We ran TASK on the H interstitial near the SiO2/Si(001) interface (model 3) (host a-SiO2, depth from interface 1: 0.5 Å, bonded neighbors: 1 Si at q = +1, 1 Si at q = -1) (remark: one site in one model; one charge is only metastable; the same calculation in HSE06 missed its lab check) and found that its energy of the +1/-1 charge transition level above the valence-band maximum of silicon is 1.09 eV.